α-NbPt3, (021) surface by r2SCAN => surface energy σ 2.1 J/m^2
C49 HfSi2 (Cmcm), (001) surface by r2SCAN+rVV10 => surface energy σ 1.7 J/m^2
Y2Ir3Si5 (Ibam, orthorhombic), (021) surface by LDA => surface energy σ 1.9 J/m^2
ZnAlPS (Pca2_1, orthorhombic), (010) surface by r2SCAN => surface energy σ 0.4 J/m^2
CuHg8Cd3Te12 (P1), (110) surface by r2SCAN+rVV10 => surface energy σ 0.3 J/m^2
pre-perovskite PbTiO3 (I4/m), (120) surface by r2SCAN => surface energy σ 0.5 J/m^2
W2Al (I4/mcm, tetragonal), (001) surface by r2SCAN => surface energy σ 2.8 J/m^2
Tl3SbS3 (R3m, rhombohedral), (11-20) surface by r2SCAN => surface energy σ 0.2 J/m^2
ZrNb2Fe9 (P3m1, trigonal), (0001) surface by r2SCAN => surface energy σ 2.5 J/m^2
Ba2ZnO3 (Pnma), (011) surface by r2SCAN => surface energy σ 0.7 J/m^2
NaB6 (Pm-3m, cubic), (211) surface by r2SCAN => surface energy σ 1.6 J/m^2
perovskite YVO3 (Pnma, orthorhombic), (121) surface by r2SCAN+U => surface energy σ 1.5 J/m^2